DFT results

BaNiOF2 in P4/mmm
functional: r2SCAN+U
D_calc: 6.14 g cm⁻³
decomposition energy (negative if stable): 213 meV atom⁻¹